Computed values

MS0 predicts that AlBiTe3 (010) in P21/m (4.1-Å-thick slab) has an ionization energy of 5.63 eV.